Simulation summary

GGA-PBEsol run on CsHgFCl₂ (space group No. 11), (010) face, 4.5 Å thick film finished: average nearest-neighbor distance ⟨d_NN⟩ = 2.393 angstrom, slab thickness d between the centres of the outermost atoms = 3.444 angstrom, shortest interatomic distance = 2.262 angstrom
HSE06 hybrid DFT run on Ga2AlP2Sb (space group Cm), (010) surface, 8.0 Å film finished: average nearest-neighbor distance ⟨d_NN⟩ = 2.387 angstrom, slab thickness d between the centres of the outermost atoms = 6.935 angstrom, shortest interatomic distance = 2.318 angstrom
r2SCAN meta-GGA run on InNiO₃ (space group No. 62), (001) face, 10.2 Å thick film finished: average nearest-neighbor distance ⟨d_NN⟩ = 1.952 angstrom, slab thickness d between the centres of the outermost atoms = 9.302 angstrom, shortest interatomic distance = 1.874 angstrom
r2SCAN meta-GGA run on Ti₆MoCu (space group No. 139), (100) face, 6.4 Å thick film finished: average nearest-neighbor distance ⟨d_NN⟩ = 2.619 angstrom, slab thickness d between the centres of the outermost atoms = 4.214 angstrom, shortest interatomic distance = 2.556 angstrom
r2SCAN meta-GGA run on CoCu₂ (space group No. 10), (110) face, 8.5 Å thick film finished: average nearest-neighbor distance ⟨d_NN⟩ = 2.421 angstrom, slab thickness d between the centres of the outermost atoms = 7.777 angstrom, shortest interatomic distance = 2.329 angstrom
r2SCAN meta-GGA run on Rh₅Ge₂Si (space group No. 55), (100) face, 10.7 Å thick film finished: average nearest-neighbor distance ⟨d_NN⟩ = 2.417 angstrom, slab thickness d between the centres of the outermost atoms = 9.654 angstrom, shortest interatomic distance = 2.357 angstrom
HSE06 hybrid DFT run on CdTe (space group Pnma), (100) surface, 14.1 Å film finished: average nearest-neighbor distance ⟨d_NN⟩ = 2.806 angstrom, slab thickness d between the centres of the outermost atoms = 11.73 angstrom, shortest interatomic distance = 2.775 angstrom
GGA-PBEsol run on TaRh₃, (111)-cut slab, approx. thickness 11 Å, Pd instead of the outermost Rh finished: average nearest-neighbor distance ⟨d_NN⟩ = 2.651 angstrom, thickness excluding van der Waals radii = 8.995 angstrom, shortest interatomic distance between a substituted site and the remainder of the film = 2.712 angstrom
r2SCAN meta-GGA run on Ag₂CuAl₄ (space group No. 44), (010) face, 5.8 Å thick film (remark: doubtful: the cell's symmetry or starting geometry may have kept it from a lower structure) finished: average nearest-neighbor distance ⟨d_NN⟩ = 2.654 angstrom, slab thickness d between the centres of the outermost atoms = 4.255 angstrom, shortest interatomic distance = 2.511 angstrom
r2SCAN meta-GGA run on KBiS2 (space group P-3m1), (10-10) surface, 10.5 Å film finished: average nearest-neighbor distance ⟨d_NN⟩ = 2.808 angstrom, slab thickness d between the centres of the outermost atoms = 8.874 angstrom, shortest interatomic distance = 2.612 angstrom
GGA-PBEsol run on B2 neptunium arsenide, (110) face, 7.3 Å thick film finished: average nearest-neighbor distance ⟨d_NN⟩ = 2.925 angstrom, slab thickness d between the centres of the outermost atoms = 5.193 angstrom, shortest interatomic distance = 2.867 angstrom
r2SCAN meta-GGA run on Ag2Cu5 (space group I4/mmm), (101) surface, 8.2 Å film finished: average nearest-neighbor distance ⟨d_NN⟩ = 2.484 angstrom, slab thickness d between the centres of the outermost atoms = 7.397 angstrom, shortest interatomic distance = 2.382 angstrom